Computed values

ZrHf₂O₆ [No. 164] by r2SCAN -> me* 1.05 m_0
SnRuSr₂O₆ [No. 123] by PBEsol (remark: doubtful) -> average volume per atom 12.6 A^3/atom